Calculated properties

MACE-MPA-0 (machine-learned potential) predicts that Co₂NiRuSi₈ (space group Pmm2, orthorhombic) (remark: doubtful: the cell and its end members may not have kept one structure) has an alloy formation enthalpy from the Pmmn parent compounds CoNiSi₄ and CoRuSi₄ of -5.197 meV/atom.